Q: What does HSE06 on r2SCAN+rVV10 geometries give for the 2D heterojunction of monolayer InSe and polar α-In2Se3-structured monolayer Al2Te3 (1×1 on 1×1, polar layer lattice-matched by strain and polarized toward InSe, contact on its tetrahedral side) (remark: not checked against measurements)?
A: The CBM offset ΔE_CBM of InSe referenced to the polar layer is -0.998 eV and the energy of the InSe conduction band bottom minus the vacuum energy under the polar layer is -5.421 eV.

Task: estimate the optB86b-vdW result for monolayer SnS2 on a polar monolayer of α-In2Se3-type Ga2Se3 (1×1 on 1×1 cells, the polar layer strained to fit, the polar layer's dipole towards SnS2, which lies on its fourfold side) (remark: not checked against measurements; rough, as the gap is nearly or fully closed).
Answer: CBM offset ΔE_CBM of SnS2 referenced to the polar layer -0.988 eV and energy of the SnS2 conduction band bottom minus the vacuum energy under the polar layer -5.856 eV

Task: estimate the r2SCAN+rVV10 result for one layer of AlS, isostructural with monolayer GaSe, placed on one polar layer of α-In2Se3 (2×2 on √3×√3 cells, rotated by 30°, the polar layer strained to fit, the polar layer's dipole towards GaSe-type AlS, which lies on its fourfold side) (remark: not checked against measurements).
Answer: conduction band offset (GaSe-type AlS's edge minus the polar layer's) 0.239 eV and conduction band edge of GaSe-type AlS relative to the vacuum below the polar layer -5.420 eV